Calculated properties

We ran r²SCAN on interstitial O in monoclinic HfO2 in P21/c (net spin 1 μB at charge +1 and 0 μB at charge 0) and found that its total mass-weighted distortion ΔQ (+1/0) is 6.19 amu^½ Å and its maximum ionic displacement between the +1 and 0 charge states is 0.85 Å.
We ran r²SCAN on a Si vacancy next to an As substitutional (V_Si–As_Si) in diamond cubic Si (total spin moment of 0 μB in the +1 charge state and 1 μB in the 0 charge state) and found that its total mass-weighted distortion ΔQ (+1/0) is 3.48 amu^½ Å and its maximum ionic displacement between the +1 and 0 charge states is 0.33 Å.
When Os on Si's site in β-Si3N4 in P63/m (net spin 2 μB at charge -4 and 1 μB at charge -5, in a metastable form at charge -5) is calculated with HISS (remark: one charge is never the lowest (negative U); the spin is unsure; an unsure charge correction), the total mass-weighted distortion ΔQ (-4/-5) is 1.84 amu^½ Å and the maximum ionic displacement between the -4 and -5 charge states is 0.26 Å.
We ran HISS on Cd on Ga's site in wurtzite GaN in P63mc (net spin 1 μB at charge 0 and 0 μB at charge -1) and found that its total mass-weighted distortion ΔQ (0/-1) is 1.78 amu^½ Å and its maximum ionic displacement between the 0 and -1 charge states is 0.10 Å.